Calculated properties

InAl2SeS2 (C2/m, #12) by HSE06+D3(BJ) → calculated band gap 2.1 eV
NbTi5C6 (P-3m1, #164), -1.5% axial strain in the [0001] direction by HISS → calculated band gap 0.0 eV
ZrTi (P-6m2, #187), superlattice, 3/3 stacking by vdW-DF-C09 → density of states within about 0.4 eV of the Fermi energy 1.290 states/eV per atom
Sn4SiGe3 (Cm) by r2SCAN meta-GGA → minimum first-shell distance around Sn 2.613 Å, longest Sn bond length in the first coordination shell 2.847 Å
ZrAlSe (P4/nmm), on the lattice of ZrGaSe by WC → density of states within about 0.2 eV of the Fermi energy 0.495 states/eV per atom
CsRbSe (P4/nmm) by DFT (PBEsol) → B0 14 GPa
Mg2Pb3 (R-3m, #166), shear strain of +2.4% between the [0001] and [11-20] directions by DFT (PBEsol) → ⟨dNN⟩ 3.170 Å, minimum first-shell distance around Pb 3.155 Å, longest Pb bond length in the first coordination shell 3.663 Å
A15 Cr3Pt, pressurized to 6 GPa by PBEsol+DMFT → calculated band gap 0.0 eV